DFT (r2SCAN) gives MoGd₆O₁₂ [R3̄] a % change in a per 1% change in cell volume of 0.33 and a percent change in lattice parameter c per 1% change in volume of 0.35.